Computed values

- 4H-SiC, N–vacancy defect pair (N_C–V_C), hk configuration on C sites, total magnetic moment 1 μ_B for q = 0 and 0 μ_B for q = -1: HSE06 (remark: such values missed their lab check) FWHM at 0 K of the luminescence from electron capture by a centre of charge 0 0.41 eV, luminescence band width at 0 K for capture of a hole by the defect with charge -1 0.39 eV
- bixbyite In2O3 in Ia-3, vacancy–vacancy defect pair (V_In–V_O), In site in a shell of 6 O, mean radius 2.19 Å, charge states +3 and +2 with net moments of 2 μB and 1 μB respectively: HSE06 (remark: the same atoms are lower as another defect; such values missed their lab check) FWHM at 0 K of the luminescence from electron capture by a centre of charge +3 0.47 eV
- Si, Au–B defect pair (Au_Si–B_Si), net magnetization 2 μB (q = 0), 3 μB (q = -1): r2SCAN (remark: the spin is unsure; the pair isn't bound at some charges; such values missed their lab check) FWHM at 0 K of the luminescence from electron capture by a centre of charge 0 0.09 eV, luminescence band width at 0 K for capture of a hole by the defect with charge -1 0.05 eV
- Ge, vacancy–O defect pair (V_Ge–O_i), net magnetization 0 μB (q = 0), 1 μB (q = -1): HISS (remark: such values missed their lab check) FWHM at 0 K of the luminescence from electron capture by a centre of charge 0 0.09 eV, luminescence band width at 0 K for capture of a hole by the defect with charge -1 0.09 eV
- ordered Hf0.5Zr0.5O2 in Pc, Rh at the Hf position (Rh_Hf), M_tot = 0 μ_B at q = -3, M_tot = 1 μ_B at q = -4, metastable state at q = -3: DD-r2SCAN (remark: it has rearranged away from the named sites; a lower electronic state was found; one charge is never the lowest (negative U); the host also self-traps holes; such values missed their lab check) luminescence band width at 0 K for capture of a hole by the defect with charge -4 0.49 eV
- β-Ga2O3 in C2/m, Sn–vacancy defect pair (Sn_Ga–V_O), occupying the Ga(6 O, mean 2.00 Å) and O(4 Ga, mean 2.01 Å) sites, net magnetization 1 μB in charge state +2 and 0 μB in charge state +1, metastable configuration in charge states +2 and +1: DD-r2SCAN (remark: one charge is never the lowest (negative U); the pair isn't bound at some charges; such values missed their lab check) FWHM at 0 K of the luminescence from electron capture by a centre of charge +2 0.47 eV
- rutile SnO2 in P42/mnm, Ni on Sn's site, net spin 1 μB at charge +1 and 0 μB at charge 0: HISS (remark: such values missed their lab check) FWHM at 0 K of the luminescence from electron capture by a centre of charge +1 0.51 eV
- β-Si3N4, B–Si defect pair (B_Si–Si_N), on N bonded to 3 Si at 1.74 Å on average, magnetization 1 μB per cell at charge -1 and 0 μB per cell at charge -2, not the lowest-energy form at charge -1: DD-r2SCAN (remark: one charge is never the lowest (negative U); the same atoms are lower as another defect; such values missed their lab check) FWHM at 0 K of the luminescence from electron capture by a centre of charge -1 0.51 eV, luminescence band width at 0 K for capture of a hole by the defect with charge -2 0.52 eV
- low quartz (SiO2), B–Cu defect pair (B_Si–Cu_i), M_tot = 1 μ_B at q = -1, M_tot = 0 μ_B at q = -2, metastable state at q = -2: HSE06 (remark: one charge is never the lowest (negative U); such values missed their lab check) luminescence band width at 0 K for capture of a hole by the defect with charge -2 0.66 eV
- sapphire (Al2O3), Mo at the Al position (Mo_Al), M_tot = 0 μ_B at q = -3, M_tot = 1 μ_B at q = -4, metastable state at q = -3: DD-r2SCAN (remark: a lower electronic state was found; an unsure charge correction; such values missed their lab check) FWHM at 0 K of the luminescence from electron capture by a centre of charge -3 0.71 eV, luminescence band width at 0 K for capture of a hole by the defect with charge -4 0.70 eV
- rutile TiO2 in P42/mnm, Ir on Ti's site, net spin 1 μB at charge 0 and 0 μB at charge -1: HISS (remark: depends on the cell's size; such values missed their lab check) FWHM at 0 K of the luminescence from electron capture by a centre of charge 0 0.54 eV
- aluminum nitride AlN, antisite Al on the N sublattice (Al_N), net magnetization 1 μB (q = -1), 0 μB (q = -2): HISS (remark: such values missed their lab check) FWHM at 0 K of the luminescence from electron capture by a centre of charge -1 0.50 eV, luminescence band width at 0 K for capture of a hole by the defect with charge -2 0.50 eV
- baddeleyite-type HfO2, Si–vacancy defect pair (Si_Hf–V_O), O site in a shell of 3 Hf, mean radius 2.08 Å, charge states +2 and +1 with net moments of 0 μB and 1 μB respectively: HSE06 (remark: one charge is never the lowest (negative U); the host also self-traps holes; such values missed their lab check) luminescence band width at 0 K for capture of a hole by the defect with charge +1 0.50 eV
- gallium nitride GaN, Fe–vacancy defect pair (Fe_Ga–V_N), M_tot = 5 μ_B at q = +3, M_tot = 4 μ_B at q = +2, metastable state at q = +3: HISS (remark: such values missed their lab check) FWHM at 0 K of the luminescence from electron capture by a centre of charge +3 0.40 eV
- indium phosphide InP, Rh at the In position (Rh_In), net magnetization 1 μB (q = +1), 2 μB (q = 0): HISS (remark: the spin is unsure; such values missed their lab check) FWHM at 0 K of the luminescence from electron capture by a centre of charge +1 0.16 eV, luminescence band width at 0 K for capture of a hole by the defect with charge 0 0.15 eV
- sinoite (Si2N2O), Cr at the Si position (Cr_Si), net magnetization 3 μB (q = -3), 4 μB (q = -4): HSE06 (remark: one charge is never the lowest (negative U); the same atoms are lower as another defect; the spin is unsure; an unsure charge correction; such values missed their lab check) luminescence band width at 0 K for capture of a hole by the defect with charge -4 0.56 eV
- 2H-WSe2 in P6_3/mmc, N at the Se position (N_Se), net magnetization 1 μB (q = 0), 0 μB (q = -1): r2SCAN (remark: such values missed their lab check) FWHM at 0 K of the luminescence from electron capture by a centre of charge 0 0.05 eV, luminescence band width at 0 K for capture of a hole by the defect with charge -1 0.05 eV
- C in Fd-3m, substitutional Na (Na_C), net magnetization 3 μB (q = 0), 2 μB (q = -1): HSE06 (remark: the spin is unsure; such values missed their lab check) FWHM at 0 K of the luminescence from electron capture by a centre of charge 0 0.16 eV, luminescence band width at 0 K for capture of a hole by the defect with charge -1 0.12 eV
- hexagonal La2O3, Sn at the La position (Sn_La), M_tot = 0 μ_B at q = +1, M_tot = 1 μ_B at q = 0, metastable state at q = 0: r2SCAN (remark: one charge is never the lowest (negative U); one vibration describes it poorly; the host also self-traps holes; such values missed their lab check) luminescence band width at 0 K for capture of a hole by the defect with charge 0 0.41 eV
- rutile GeO2 in P42/mnm, Zn on Ge's site, net spin 1 μB at charge -1 and 0 μB at charge -2: HISS (remark: such values missed their lab check) FWHM at 0 K of the luminescence from electron capture by a centre of charge -1 0.60 eV
- C-type Y2O3, Si at the Y position (Si_Y), on Y bonded to 6 O at 2.28 Å on average, magnetization 1 μB per cell at charge 0 and 0 μB per cell at charge -1, not the lowest-energy form at charge -1: HSE06 (remark: one charge is never the lowest (negative U); a lower electronic state was found; the host also self-traps holes; such values missed their lab check) luminescence band width at 0 K for capture of a hole by the defect with charge -1 0.48 eV
- h-BN in P6_3/mmc, C at the B position (C_B), net magnetization 1 μB (q = 0), 0 μB (q = -1): HISS (remark: such values missed their lab check) luminescence band width at 0 K for capture of a hole by the defect with charge -1 0.70 eV